DFT results

transition-state theory on optB88-vdW//r2SCAN+rVV10 gives dimethylbis(methylcyclopentadienyl)hafnium adsorbed on a full inhibitor layer of butanethiol (bound by BuSH → C4H9S* + ½ H2; 5.7 per nm²), less one molecule per cell, on bare Ru(0001) (1.57 nm² cell, gas at 10 Pa) (remark: not checked against measurements; with estimated vibrations) a log10 of the equilibrium fractional coverage by the intact molecule at 250 °C, ignoring reactions of -6.3.
transition-state theory on rev-vdW-DF2//r2SCAN+rVV10 predicts that MoCl5 adsorbed on a full inhibitor layer of octylphosphonic acid (bound by OctPO3H2 → PC8H18O3* + ½ H2; 5.0 per nm²) on bare TiN(100) (1.78 nm² cell, gas at 10 Pa) (remark: not checked against measurements; the adsorbed precursor is ionized, so this holds only at about one per cell; with estimated vibrations) has a log10 of the equilibrium fractional coverage by the intact molecule at 400 °C, ignoring reactions of -7.3.
transition-state theory on r2SCAN+rVV10 predicts that bis(ethylcyclopentadienyl)ruthenium adsorbed on a full inhibitor layer of (dimethylamino)dimethyl(3,3,3-trifluoropropyl)silane (bound by SiMe2(C2H4CF3)(NMe2) + H* → SiC5H10F3* + C2H7N; 2.1 per nm²), less one molecule per cell, on amorphous SiO2 surface with an OH density of 4.1 nm⁻² (1.45 nm² periodic slab, gas held at 10 Pa) (remark: not checked against measurements; one patch of a glass that a learned potential made; the slab has a lower form; with estimated vibrations) has a log10 of the equilibrium fractional coverage by the intact molecule at 250 °C, ignoring reactions of -4.0.
transition-state theory on r2SCAN+rVV10 predicts that HfI4 adsorbed on a full inhibitor layer of (dimethylamino)trimethylsilane (bound by SiMe3(NMe2) + H* → SiC3H9* + C2H7N; 2.5 per nm²), less one molecule per cell, on amorphous HfO2 surface with an OH density of 6.7 nm⁻² (1.19 nm² periodic slab, gas held at 10 Pa) (remark: not checked against measurements; it binds more strongly between the inhibitors; one patch of a glass that a learned potential made; with estimated vibrations) has a log10 of the equilibrium fractional coverage by the intact molecule at 250 °C, ignoring reactions of -0.9.
transition-state theory on rev-vdW-DF2//r2SCAN+rVV10 gives triisobutylaluminium adsorbed on clean Cu(111) (1.48 nm² periodic slab, gas held at 10 Pa) (remark: this method missed its lab check on desorption) a log10 of the equilibrium fractional coverage by the intact molecule at 250 °C, ignoring reactions of -1.1.
transition-state theory on r2SCAN+rVV10 predicts that tetrakis(dimethylamido)hafnium adsorbed on a full inhibitor layer of butanethiol (bound by BuSH → C4H9S* + ½ H2; 5.3 per nm²) on (110) face of tungsten with a half monolayer of atomic oxygen adsorbed in threefold hollow positions (2×1 periodicity) (1.70 nm² periodic slab, gas held at 10 Pa) (remark: not checked against measurements; with estimated vibrations) has a log10 of the equilibrium fractional coverage by the intact molecule at 250 °C, ignoring reactions of -9.9.